zircon (ZrSiO4), P–P defect pair (P(Si)–P(Si)), charge 0, atom: P with 3 O at 1.56 to 1.59 Å and 1 Si at 2.33 Å, part of the defect | DFT (r2SCAN) | ground-state q_Bader(P): 2.30 e
otherwise clean Si0.5Ge0.5(001)-(2×1) coherently strained to Si (−2.0% strain), reaction BH2* → BH* + H* (decomposition of an adsorbed fragment; the group's H moves to a surface Si atom that is three or more bonds from its site, and its B atom bonds to a surface Si atom that is two bonds from its site) at the two atoms of one dimer (Si-BH2 and Si-H), surface supercell of 2.36 nm² | transition-state theory on HSE06-D3(BJ)//r2SCAN+rVV10 (remark: r2SCAN+rVV10 missed its lab check on barriers; a state with two lone dangling bonds may have a lower, spin-polarized form; one random arrangement of the alloy; the surface rearranged as it relaxed) | log k (base 10, s⁻¹), 400 °C: -3.0 | log k (base 10, s⁻¹), 600 °C: 0.8
Fe at the Σ3 (111)[1-10] symmetric tilt grain boundary in fcc Cu, one solute atom per 0.66 nm² | DFT-PBEsol (remark: the same calculation in r2SCAN missed its lab check) | minimum segregation energy over all sites, relative to a substitutional site in bulk Cu (negative if bound): 0.01 eV
α-cristobalite SiO2(101) with a single-silanol density of 4.9 nm⁻², band of the O-H stretch of OH bonded to Hf and Si (one mode per cell) at the reacting site before the step Hf-O-H* + TiCl4 → Hf-O-TiCl3* + HCl (earlier: HfCl4 binds at O-H and loses Cl as HCl, then H2O replaces the grafted group's Cl with OH, releasing HCl (three times)), simulation cell of 1.6 nm² | r2SCAN+rVV10 (remark: not checked against measurements) | out-of-plane IR intensity per cell: 15 km/mol